Computed values

the gas-phase ion-pair formation e⁻ + WF(NH2) → WF⁺ + NH2⁻ + e⁻ was studied in ωB97M-V//ωB97X-D3(BJ) (remark: not checked against measurements; a ground state's spin is unsure), where its thermodynamic threshold (T = 0 K) equals 11.94 eV.
The etch step (*Si)SiCl3 + HCl(g) → *SiH + SiCl4(g) (HCl breaking the last Si-Si back bond; once the site has reacted with 2 HCl) on (111) surface of silicon with one H atop every top-layer Si atom (1.15 nm² cell) was studied in RPBE//r²SCAN+rVV10 (remark: not checked against measurements; other bonds change too; the product probably lies well above its usual form), where its energy of the separated products relative to the separated reactants equals -1.23 eV.
Within scalar-relativistic CCSD(T), a neutral Be atom interacting with a neutral Pb atom in vacuum (lowest electronic state found, relative to the separate atoms) (remark: not checked against measurements; lacks spin-orbit coupling, which matters here) is found to have an interatomic potential energy U(r) at r = 1.4 Å of 11.26 eV, an interatomic potential energy U(r) at r = 1.5 Å of 7.477 eV, an interatomic potential energy U(r) at r = 1.6 Å of 4.687 eV, an interatomic potential energy U(r) at r = 1.8 Å of 1.418 eV and an interatomic potential energy U(r) at r = 2 Å of -0.128 eV.
Within r²SCAN-D4//PBE0-D3(BJ), the gas-phase reaction CH3NHCCH → CHCNH + CH3 is found to have an enthalpy of reaction at 298 K of 233.9 kJ/mol.